DFT results

| crystal | symmetry | theory | remark | result |
|---|---|---|---|---|
| Y2Cu3Sn6 | I4mm | r2SCAN meta-GGA | - | mean Y Bader volume 17.0 Å^3; mean Cu Bader volume 16.7 Å^3; mean Sn Bader volume 27.1 Å^3 |
| Sc2 Se1 Te1 | #194 | r2SCAN meta-GGA | - | L* 70; CIELAB a* 2; b* value 29; C* (CIELAB color) 29 |
| N1 Rh1 Sr1 | #131 | r2SCAN meta-GGA | metallic, and in good metals electrons carry most of the heat | Pugh's ratio B/G 2.12; v_l 5.33 km/s; sound velocity v_T (shear mode) 2.87 km/s; Debye-averaged speed of sound 3.20 km/s; Debye temperature θ_D 361 K; lower limit of lattice thermal conductivity 0.88 W m⁻¹ K⁻¹ |
| In1 Pd1 Ti2 | #123 | r2SCAN meta-GGA | - | net magnetization 0.00 Bohr magnetons per atom |
| Mn1 O12 Rb2 U3 | #166 | r2SCAN+U | - | Mn NQCC (absolute value) 3.53 MHz; highest pure quadrupole resonance frequency of manganese 1.06 MHz |
| Ba2SiSe5 | Cm | r2SCAN+rVV10 | - | C11 51.4 GPa; C12 24.0 GPa; C13 25.1 GPa; C22 72.0 GPa; C23 12.7 GPa; C33 49.4 GPa |
| Ga4 Ni2 Rh1 Y1 | #166 | r2SCAN meta-GGA | - | electronic DOS at the Fermi energy 0.41 per eV per atom |
| Nb12 Pt3 Rh1 | #47 | r2SCAN meta-GGA | - | per-atom electron population of the occupied Nb(4d) states 4.2; occupied Nb 4d band center relative to the Fermi level -2.38 eV; per-atom electron population of the occupied Rh(4d) states 8.1; occupied Rh 4d band center relative to the Fermi level -3.32 eV; per-atom electron population of the occupied Pt(5d) states 8.7; occupied Pt 5d band center relative to the Fermi level -4.47 eV |